CCSD(T)//ωB97X-D3(BJ) run on the gas-phase abstraction B(CH3)3 + CH3 → B(CH2)(CH3)2 + CH4 finished: enthalpy of reaction at 298 K = -35.9 kJ mol⁻¹
r²SCAN-D4//ωB97X-D3(BJ) run on insertion RuCl₂(CO)₃(g) + SiCl₂(g) → Ru(SiCl₃)Cl(CO)₃(g) (remark: the same calculation in ωB97M-V missed its lab check on transition metals' reaction enthalpies) finished: enthalpy of reaction at 298 K = -285.6 kJ mol⁻¹
CCSD(T)//ωB97X-D3(BJ) run on gas-phase conversion of Ta(CH₃O)(CH₃)₃Cl to Ta(CH₃O)₂(CH₃)₃ via protonolysis by CH₃OH with release of HCl (remark: the same calculation in ωB97M-V missed its lab check on transition metals' reaction enthalpies) finished: enthalpy of reaction at 298 K = 1.2 kJ mol⁻¹
PW6B95-D3(BJ)//ωB97X-D3(BJ) run on insertion WF₆(g) + GeH₂(g) → W(GeH₂F)F₅(g) (remark: the same calculation in ωB97M-V missed its lab check on transition metals' reaction enthalpies) finished: enthalpy of reaction at 298 K = -70.0 kJ mol⁻¹
ωB97M-V//ωB97X-D3(BJ) run on gas-phase silyl group transfer between VOCl₃ and SiHCl₃ producing VO(SiCl₃)Cl₂ and HCl (remark: not checked against measurements; a species has a lower, rearranged form) finished: enthalpy of reaction at 298 K = 92.0 kJ mol⁻¹, reaction Gibbs energy ΔrG at 100 °C and 1 bar = 96.2 kJ mol⁻¹, reaction Gibbs energy ΔrG at 200 °C and 1 bar = 98.6 kJ mol⁻¹, reaction Gibbs energy ΔrG at 300 °C and 1 bar = 101.0 kJ mol⁻¹, reaction Gibbs energy ΔrG at 400 °C and 1 bar = 103.6 kJ mol⁻¹
r²SCAN-D4//ωB97X-D3(BJ) run on gas-phase protolysis Rh(EtCp)(chd) + N2H4 → Rh(NH2NH)(chd) + EtCpH, EtCpH: 1-ethylcyclopentadiene, chd: 1,3-cyclohexadiene (remark: the same calculation in ωB97M-V missed its lab check on transition metals' reaction enthalpies) finished: enthalpy of reaction at 298 K = 133.2 kJ mol⁻¹
PBE0-D3(BJ)//ωB97X-D3(BJ) run on exchange reaction RhHCl₂(g) + AlH₃(g) → RhH₂Cl(g) + AlH₂Cl(g) (remark: not checked against measurements) finished: enthalpy of reaction at 298 K = -126.8 kJ mol⁻¹
PBE0-D3(BJ)//ωB97X-D3(BJ) run on exchange reaction TiH₃Cl(g) + SiH₄(g) → TiH₄(g) + SiH₃Cl(g) (remark: not checked against measurements) finished: enthalpy of reaction at 298 K = 129.7 kJ mol⁻¹
ωB97M-V//ωB97X-D3(BJ) run on gas-phase conversion of MoOCl₂I₂ to MoOClI₃ via protonolysis by HI with release of HCl (remark: this method missed its lab check on transition metals' reaction enthalpies) finished: enthalpy of reaction at 298 K = -3.1 kJ mol⁻¹, reaction Gibbs energy ΔrG at 100 °C and 1 bar = 2.0 kJ mol⁻¹, reaction Gibbs energy ΔrG at 200 °C and 1 bar = 3.3 kJ mol⁻¹, reaction Gibbs energy ΔrG at 300 °C and 1 bar = 4.6 kJ mol⁻¹, reaction Gibbs energy ΔrG at 400 °C and 1 bar = 5.9 kJ mol⁻¹
PBE0-D3(BJ)//ωB97X-D3(BJ) run on exchange reaction RhH₂F₄(g) + BH₃(g) → RhH₃F₃(g) + BH₂F(g) (remark: not checked against measurements; a species has a lower, rearranged form; a species is a high-lying quartet, not what would really form) finished: enthalpy of reaction at 298 K = -280.0 kJ mol⁻¹
PW6B95-D3(BJ)//ωB97X-D3(BJ) run on exchange reaction PtH(CH₃)(CO)₂(g) + BH₃(g) → PtH₂(CO)₂(g) + BH₂CH₃(g) (remark: not checked against measurements) finished: enthalpy of reaction at 298 K = -65.1 kJ mol⁻¹
r²SCAN-D4//ωB97X-D3(BJ) run on gas-phase conversion of SiH₂I₂ to PH₂SiHI₂ via protonolysis by PH₃ with release of H₂ finished: enthalpy of reaction at 298 K = -19.5 kJ mol⁻¹
PBE0-D3(BJ)//ωB97X-D3(BJ) run on vapor-phase oxidative addition (OA) step RhH(CO)₃ + HBr → RhH₂Br(CO)₃ (remark: the same calculation in ωB97M-V missed its lab check on transition metals' reaction enthalpies) finished: enthalpy of reaction at 298 K = -55.9 kJ mol⁻¹
r²SCAN-D4//ωB97X-D3(BJ) run on gas-phase protolysis TaHCp2Cl2 + HCl → TaCp2Cl3 + H2 (remark: the same calculation in ωB97M-V missed its lab check on transition metals' reaction enthalpies) finished: enthalpy of reaction at 298 K = -42.7 kJ mol⁻¹
r²SCAN-D4//ωB97X-D3(BJ) run on exchange reaction ReF₆(g) + Al(C₂H₅)₃(g) → Re(C₂H₅)F₅(g) + Al(C₂H₅)₂F(g) (remark: not checked against measurements; strong spin-orbit coupling is left out) finished: enthalpy of reaction at 298 K = -120.6 kJ mol⁻¹
PBE0-D3(BJ)//ωB97X-D3(BJ) run on gas-phase conversion of Nb(OH)Cl₄ to Nb(OH)₂Cl₃ via protonolysis by H₂O with release of HCl (remark: the same calculation in ωB97M-V missed its lab check on transition metals' reaction enthalpies) finished: enthalpy of reaction at 298 K = 0.2 kJ mol⁻¹